r²SCAN+rVV10 on rescaled rev-vdW-DF2 geometries gives substitutional I on one Al site 2.9 Å below the Al-terminated NiAl(100) surface (remark: the same calculation in rev-vdW-DF2 missed its lab check on pure metals) a segregation energy relative to the equivalent site 5.7 Å below the surface (negative if this site is favored) of -0.27 eV.

ωB97M-V//ωB97X-D3(BJ) predicts that the TiCl$_2$(OSiH$_3$)⁻ + Cl dissociation channel of isolated TiCl$_3$(OSiH$_3$)⁻ (remark: not checked against measurements; unsure, as CCSD(T) disagrees) has a dissociation energy at 0 K of 4.69 eV.